{"compound": "CsLiCdTe₂ (cesium lithium cadmium telluride)", "space_group": "I4̄m2", "method": "r2SCAN+rVV10", "theoretical density [g/cc]": 5.05, "energy relative to the most stable decomposition products [meV per atom]": -48, "cohesive energy [eV/atom]": 2.81}
{"compound": "BiMn₂O₆P", "space_group": "Cmcm", "method": "r2SCAN+U", "theoretical density [g/cc]": 5.54}